Calculations on CsSiI$_3$ in R3m with r2SCAN+rVV10 yield an enthalpy of formation of -0.81 eV per atom.